{"compound": "hexagonal Ag2LaZn3", "space_group": "#191", "method": "DFT (PBEsol)", "resistivity times mean free path, ρλ (in the basal plane) [10⁻¹⁶ Ω m²]": 13.22, "resistivity times mean free path, ρλ (along c) [10⁻¹⁶ Ω m²]": 12.68, "Poisson's ratio (Hill average)": 0.301, "longitudinal speed of sound in a polycrystal [km/s]": 4.204, "transverse speed of sound in a polycrystal [km/s]": 2.244, "elastic Debye temperature [K]": 281.6}
{"compound": "tetragonal WRuIr2", "space_group": "#123", "method": "r2SCAN meta-GGA", "resistivity times mean free path, ρλ (in the basal plane) [10⁻¹⁶ Ω m²]": 11.67, "resistivity times mean free path, ρλ (along c) [10⁻¹⁶ Ω m²]": 9.893}
{"compound": "rhombohedral MgSi2", "space_group": "#166", "method": "DFT (PBEsol)", "resistivity times mean free path, ρλ (in the basal plane) [10⁻¹⁶ Ω m²]": 20.88, "resistivity times mean free path, ρλ (along c) [10⁻¹⁶ Ω m²]": 10.74}
{"compound": "rock-salt zirconium nitride", "space_group": "#225", "system": "uniaxially strained by +2.4% along [001]", "method": "r2SCAN meta-GGA", "resistivity times mean free path, ρλ (in the basal plane) [10⁻¹⁶ Ω m²]": 6.636, "resistivity times mean free path, ρλ (along c) [10⁻¹⁶ Ω m²]": 7.035, "energy relative to the unstrained cell [meV/atom]": 9.924, "uniaxial stress, positive in tension [GPa]": 10.56}
{"compound": "ZrRuCoSi2", "space_group": "I-4m2", "method": "DFT (PBEsol)", "resistivity times mean free path, ρλ (in the basal plane) [10⁻¹⁶ Ω m²]": 16.78, "resistivity times mean free path, ρλ (along c) [10⁻¹⁶ Ω m²]": 9.505, "Poisson's ratio (Hill average)": 0.285, "longitudinal speed of sound in a polycrystal [km/s]": 6.847, "transverse speed of sound in a polycrystal [km/s]": 3.751, "elastic Debye temperature [K]": 513.3}
{"compound": "rhombohedral V2ZnN", "space_group": "#166", "system": "in the Ti2ZnN lattice", "method": "DFT (PBEsol)", "resistivity times mean free path, ρλ (in the basal plane) [10⁻¹⁶ Ω m²]": 13.60, "resistivity times mean free path, ρλ (along c) [10⁻¹⁶ Ω m²]": 10.21}
{"compound": "tetragonal VAu", "space_group": "#123", "method": "r2SCAN meta-GGA", "resistivity times mean free path, ρλ (in the basal plane) [10⁻¹⁶ Ω m²]": 5.353, "resistivity times mean free path, ρλ (along c) [10⁻¹⁶ Ω m²]": 10.09}
{"compound": "tetragonal AuZn2Al", "space_group": "#119", "system": "in the CuZn2Al lattice", "method": "DFT (PBEsol)", "resistivity times mean free path, ρλ (in the basal plane) [10⁻¹⁶ Ω m²]": 7.781, "resistivity times mean free path, ρλ (along c) [10⁻¹⁶ Ω m²]": 7.511}